formula  space group  system  theory  remark  result
cubic Ir  Fm-3m  random distribution of Mo on the Ir sublattice, c = 12.0/100 per lattice site  r2SCAN on PBEsol geometries  -  density of states at the Fermi level 0.79 states/(eV atom)
InP  -  Pt in an interstitial position, neutral charge state, defect density 1×10²⁰ cm⁻³  PBEsol (partly with r2SCAN force constants) + T-matrix and Boltzmann transport  the same calculation in r2SCAN missed its lab check; from a small supercell, whose images affect the defect strongly; rough, as an atom is too loosely held to be harmonic  lattice thermal conductivity at 300 K (with only the defect's force-constant change, as if it had no mass) 13.9 W/(m K)
AlN  -  Li on the Al site, net magnetization 3 μB (q = +1), 2 μB (q = 0), metastable geometry for q = 0  HSE06  the spin is unsure; such energies were too low in their lab check  vertical emission energy if radiative (electron capture at charge +1) 4.36 eV; vertical photoionization energy (hole release from charge +1) 1.23 eV
In atom dissolved interstitially in amorphous Cu₅₀Zr₅₀  -  starting positions at the largest voids, after relaxation, mean over sites  r2SCAN  this method missed its lab check; a learned potential made the glass; some hops don't start from their lowest state; some hops end in hardly any well; single hops understate the barrier to diffusion  barrier of the easiest single hop 0.85 eV
amorphous In-Ga-Zn oxide (In:Ga:Zn = 1:4:1)  -  O atom (neighbours Ga at 1.80 Å (which has 4 O), Ga at 1.85 Å (4 O), In at 2.31 Å (6 O)), defect-free, quenched sample 6, 1 eV broadening, energy scale calibrated to ZnO's measured peak  r2SCAN with half a core hole  not checked against measurements; a learned potential made the glass  peak cross-section of the O K-edge absorption (1st of 4 peaks) 0.97 Mb; peak cross-section of the O K-edge absorption (2nd of 4 peaks) 0.96 Mb; peak cross-section of the O K-edge absorption (3rd of 4 peaks) 1.08 Mb; peak cross-section of the O K-edge absorption (4th of 4 peaks) 0.68 Mb
pristine Mo(110) slab  -  band of the C-H stretch of CH2 bonded to C and three Mo (the higher in wavenumber of 2 such; one mode per cell) at the reacting site after the step Et* → CH2=CH2* + H* (earlier: Et is adsorbed alone), A_cell = 1.1 nm²  r2SCAN+rVV10  not checked against measurements; the product may have lower forms  infrared intensity (per cell, field normal to the surface) 0.0 km/mol
α-cristobalite SiO2(101) with 4.9 single silanols per nm²  -  band of the bend of CH bonded to two C and Ir (mixed with the skeletal bend at CH bonded to two C and Ir; the 2nd highest in wavenumber of 5 such; one mode per cell) at the reacting site after the step O-H* + Ir(MeCp)(chd) → O-Ir(chd)* + MeCpH (chd = 1,3-cyclohexadiene), 1.6 nm² cell  r2SCAN+rVV10  the product may have lower forms  share of the named motion in the band 54 %
gaseous Mo(allyl)  -  name: (allyl)molybdenum  binary-encounter-Bethe (BEB) theory on G0W0 levels//ωB97X-D3(BJ)  not checked against measurements  peak total electron-impact ionization cross section 17.3 Å²; electron energy at the peak of the ionization cross section 62 eV
InGaZnO4  P2/m  Al on Zn's site next to a vacancy of In, with its cations ordered, on the In site with 6 O neighbours at a mean 2.19 Å, net spin 1 μB at charge -1 and 0 μB at charge -2  r2SCAN  from an extrapolated curve; such values missed their lab check  relaxation energy (charge -1, from the geometry of charge -2) 0.44 eV; Huang Rhys factor (charge -1, from the geometry of charge -2) 11
crystalline ZnTe (F-43m) containing 6.25 N_Te impurities per hundred Te sites (1.1×10²¹ cm⁻³)  -  neutral dopant repeated periodically, cell clamped at the dopant-free r2SCAN+rVV10 lattice, SO coupling ignored  LAK on r2SCAN geometries  not checked against measurements  Fermi level below the valence band edge 0.205 eV; Fermi level below the conduction band edge 1.723 eV
β-Si₃N₄  -  Pt in an interstitial position, uncharged defects at 1E20/cm3, mean over crystal directions  PBEsol (partly with r2SCAN force constants) + T-matrix and Boltzmann transport  the same calculation in r2SCAN missed its lab check; may not be converged in the phonon mesh; the change in the bonds probably reaches beyond the atoms calculated; this method makes the pure crystal's conductivity far too high; a defect's relative effect may be much too large  reduction of the lattice thermal conductivity at 300 K 50 %
Zr diffusion in bulk hcp Ru  -  -  PBEsol  the same calculation in r2SCAN missed its lab check  activation energy including any defect formation 5.02 eV
SiO2 on Si(110)  -  Si atom (bonded to 1 O at 1.64 Å and 3 Si at 2.34 to 2.38 Å; 3.2 Å from the defect's centre; 1.0 Å into the Si from the interface) at interstitial H (charge +1; 1.7 Å into the Si from the interface) in a stack  r2SCAN ΔSCF on HSE06 geometries  atoms' shifts narrowly missed their lab check; one small model of the interface; the frozen core made Si's shifts 12% too large in test molecules  core-level Si 2p binding-energy shift (relative to the mean line inside the Si without the defect) 1.46 eV
α-Al2O3  R-3c  Ga on Al's site next to interstitial H, net spin 1 μB at charge 0 and 0 μB at charge -1  r2SCAN + one-dimensional multiphonon theory with HSE06 coupling  one charge is never the lowest (negative U); other routes probably dominate; such values missed their lab check badly, and real capture can be far faster  direct multiphonon capture cross-section at 300 K (hole capture at charge -1) 5.6e-19 cm²
dissociation of adsorbed HCHO into HCO* and H* on Si-terminated Mo₅Si₃(110)  -  -  rev-vdW-DF2  not checked against measurements  reaction energy (each species adsorbed separately) 0.27 eV
a-Ga-Zn-O (cation ratio Ga:Zn = 1:5)  -  O atom (neighbours Zn at 1.88 Å (which has 4 O), Zn at 1.95 Å (4 O), Zn at 1.97 Å (4 O), Zn at 2.34 Å (5 O)), pristine, quenched model 2, 1 eV broadening, energies calibrated against the measured ZnO peak  LAK with a full core hole on r2SCAN geometries  such values missed their lab check; a learned potential made the glass  onset of the O K-edge absorption (where the cross-section reaches 0.25 Mb) 531.81 eV; centroid of the O K-edge absorption (over 528 to 548 eV) 538.35 eV; peak energy of the O K-edge absorption (1st of 2 peaks) 534.5 eV; peak energy of the O K-edge absorption (2nd of 2 peaks) 544.5 eV
AlH(CH₃)₂(ads) → Al(CH₃)₂(ads) + H(ads) on RuAl(100) (Al termination, Al precoverage 14.9 nm⁻²)  -  lateral cell area: 1.07 nm²  r2SCAN+rVV10//rev-vdW-DF2  the same calculation in rev-vdW-DF2 missed its lab check on clean surfaces' barriers; the barrier may be too high, as the path starts above the reactants' lowest state; the layer is metastable  activation barrier from the adsorbed reactant 0.34 eV; reverse activation barrier from the separately adsorbed products 0.20 eV; energy of the transition state relative to the gas-phase reactant -1.38 eV; energy of the transition state less that on the clean surface, both relative to the gas -0.42 eV
the reactant complex of the gas-phase ligand exchange ScHCl2 + SiH4 → ScH2Cl + SiH3Cl  -  singlet  PBE0-D3(BJ)//ωB97X-D3(BJ)  not checked against measurements  enthalpy at 298 K relative to the separated reactants -39.5 kJ/mol
a-Ga-Zn-O (cation ratio Ga:Zn = 1:1)  -  O atom (bonded to 2 Ga and 1 Zn at 1.85 to 2.03 Å), quenched sample no. 4, free of defects  HSE06 on r2SCAN geometries  such values missed their lab check; a learned potential made the glass  quadrupole coupling C_Q of ¹⁷O 3.39 MHz
Cl on O's site in amorphous In-Ga oxide (In:Ga = 2:1)  -  at an O site originally bonded to Ga at 1.87 Å, Ga at 1.89 Å, In at 2.41 Å, In at 2.47 Å, Fermi level at the conduction band minimum, against ½Cl2 and ½O2  DD-PBE0  a learned potential made the glass; not checked against measurements; one site in one model; includes a lasting rearrangement of the glass  formation energy (charge +1) 2.22 eV
non-crystalline Ga₂O₃  -  Ga atom (bonded to 4 O; 2.50 Å from the defect) at interstitial H (charge +1; as a hydroxyl; nearest metals Ga at 2.5 Å, Ga at 2.5 Å, Ga at 2.7 Å, Ga at 2.9 Å and Ga at 3.1 Å)  HSE06 on r2SCAN geometries  such values missed their lab check; a learned potential made the glass  quadrupole coupling C_Q of ⁷¹Ga 21.2 MHz
the reaction CH3CH(CH3)OH* → CH3CH(CH2)OH* + H* on Rh(111) precovered with 1.9 (Cp) per nm²  -  1.57 nm² cell  harmonic transition-state theory on rev-vdW-DF2  this method missed its lab check on clean surfaces' barriers; may be too fast, as any rise to the separated fragments isn't counted  log10 of the forward rate constant in s⁻¹ (200 °C) 6.3; log10 of the forward rate constant in s⁻¹ (300 °C) 7.4; log10 of the forward rate constant in s⁻¹ (400 °C) 8.1
interstitial O at the Σ3 (112)[1-10] symmetric tilt grain boundary in diamond-cubic Si  -  charge 0e, solute coverage 1/1.45 nm⁻²  HSE06  not checked against measurements  segregation energy from an interstitial site in bulk Si (negative if bound) (most stable site) -0.80 eV
sinoite (Si₂N₂O)  -  Cr on the Si site, charge -1, spin 3/2, about C1 symmetry, nucleus: Cr with 1 O at 1.84 Å and 3 N at 1.91 to 1.92 Å, part of the defect and with the most spin  PBEsol on HSE06 geometries  not checked against measurements  quadrupole coupling eQVzz/h of ⁵³Cr 33.0 MHz
cubic OsSi  Pm-3m  freestanding [111]-oriented nanowire, 0.94 nm in diameter,, modeled as a periodic Os₁₄Si₁₄ cell of 28 atoms  RPBE on rescaled r2SCAN geometries  -  density of states at the Fermi level 0.941 states/(eV atom)
a-In-Zn-O (cation ratio In:Zn = 1:3)  -  In atom (with a share of the trapped electrons; neighbours O at 2.14, 2.19 and 2.22 Å; nearest metal In at 2.86 Å; 1.79 Å from the defect) at an O vacancy (charge 0; the missing O was bonded to 3 In and 1 Zn; nearest metals In at 1.8 Å, In at 2.0 Å, Zn at 2.5 Å, In at 2.7 Å and In at 3.5 Å)  r2SCAN  not checked against measurements; a learned potential made the glass; it may ionize in a larger cell; with the core hole its sign may differ  initial-state In 1s binding-energy shift (relative to its element's mean in the defect-free film) 0.27 eV; initial-state In 1s binding-energy shift (relative to the same atom without the defect) 0.29 eV
cubic RuSi  Pm-3m  In diffusion by exchange with a vacancy, substitutional on the Ru site, paired with V_Ru  r2SCAN  not checked against measurements; may not be converged with the cell's size  solute-vacancy binding energy (positive if they attract) 0.49 eV
AlH(CH₃)₂(ads) on (Al,Sc)-terminated Al₃Sc(111) with Br preadsorbed at 8.6 nm⁻²  -  lateral cell area: 1.16 nm²  r2SCAN+rVV10//rev-vdW-DF2  the same calculation in rev-vdW-DF2 missed its lab check on clean surfaces; an adsorbed state may be short-lived; it binds differently on the clean surface  change in adsorption energy from the clean surface (positive if weaker) 0.87 eV
hexagonal NbN  P-6m2  Be diffusion by exchange with a vacancy, substitutional on the Nb site, paired with V_Nb  RPBE on r2SCAN geometries  not checked against measurements  solute-vacancy binding energy (positive if they attract) 1.24 eV
WC  P-6m2  free-standing 1.28 nm thick (0001) film, 9 atomic layers, both faces W-terminated, with 6.8 F atoms/nm² adsorbed in an ordered layer on the top face, 300 K, current along [1-100]  PBEsol + non-self-consistent spin-orbit coupling on rescaled r2SCAN geometries  not checked against measurements  ballistic conductance per width 6.40 G₀/nm; ballistic conductance per cross-sectional area 0.390 ×10¹⁵ S/m²; ratio to the bulk's ballistic conductance per area 1.31; ratio to the bulk's conductivity (at the same constant relaxation time) 1.13; ratio to the clean film's ballistic conductance (along the same crystal direction) 0.909
cubic ordered In₀.₂₅Al₀.₇₅P  P-43m  Cd on the Al site, atomically ordered alloy, growth limit most favourable to defect formation, cadmium and aluminum chemical potentials of -0.07 and -1.23 eV, respectively, measured from the elements  r2SCAN with HSE06 band edges  the defect may not keep this charge in a larger cell; not checked against measurements  formation energy with Fermi level at valence band top (charge +2) 1.80 eV
the gas-phase ion-pair formation e⁻ + MoO2Cl(NMe2) → MoO2(NMe2)⁺ + Cl⁻ + e⁻  -  -  CCSD(T)//ωB97X-D3(BJ)  not checked against measurements; some of this molecule's thresholds have a large triples correction  thermochemical threshold energy at 0 K 8.71 eV